Calculated properties

TiCu3 in Pmmn
functional: SOGGA
electronic density of states near the Fermi level (within about 0.4 eV): 0.592 states/eV per atom

orthorhombic Nb-Ni compound NbNi in Pmma
functional: r²SCAN
electronic density of states near the Fermi level (within about 0.4 eV): 0.957 states/eV per atom

rock-salt chromium(III) nitride in Fm-3m, Al-for-Cr substitution, doped with 6.25% aluminum
functional: HLE17
remark: not the ground state
electronic density of states near the Fermi level (within about 0.4 eV): 0.244 states/eV per atom
near-EF spin polarization: 79.84 %
net spin magnetization integrated over the cell: 44.67 μ_B
largest on-site spin moment: 3.053 μ_B

monoclinic WMo3P6As2 in Cm, neutral As-on-Mo antisite (site 3 of 3), 36 atoms/cell
functional: r2SCAN+SOC
electronic density of states near the Fermi level (within about 0.4 eV): 0.212 states/eV per atom

cubic Yb-Ni-Cd compound YbNi4Cd in F-43m
functional: GGA-PBEsol
remark: doubtful
electronic density of states near the Fermi level (within about 0.4 eV): 2.846 states/eV per atom

tetragonal titanium molybdenum vanadium oxide TiMoVO6 in P4_2nm
functional: r²SCAN
electronic density of states near the Fermi level (within about 0.4 eV): 0.395 states/eV per atom

orthorhombic Pd-Au-Cu-Sn compound Pd6AuCu2Sn3 in Pmmm
functional: r2SCAN+D3(BJ)-ATM
electronic density of states near the Fermi level (within about 0.4 eV): 0.402 states/eV per atom

hexagonal yttrium cobalt germanide Y2Co3Ge in P6_3/mmc
functional: HSE12s
electronic density of states near the Fermi level (within about 0.4 eV): 0.601 states/eV per atom

cubic U-Ni-Zn compound UNi4Zn in F-43m, Mg-for-Zn substitution, 1/4 substitution
functional: GGA-PBEsol
electronic density of states near the Fermi level (within about 0.4 eV): 1.438 states/eV per atom

A15 Mo3Pt in Pm-3n, Mn-for-Mo substitution, 1/24 substitution
functional: GGA-PBEsol
electronic density of states near the Fermi level (within about 0.4 eV): 0.981 states/eV per atom
near-EF spin polarization: -2.69 %
net spin magnetization integrated over the cell: 1.713 μ_B
largest on-site spin moment: 2.218 μ_B

monoclinic titanium vanadium selenide Ti2VSe6 in C2/m
functional: r2SCAN+D3(BJ)-ATM
electronic density of states near the Fermi level (within about 0.4 eV): 0.357 states/eV per atom
near-EF spin polarization: 56.05 %
largest on-site spin moment: 1.411 μ_B

trigonal Hf4S3Se4Te in P3m1
functional: r²SCAN
electronic density of states near the Fermi level (within about 0.4 eV): 0.181 states/eV per atom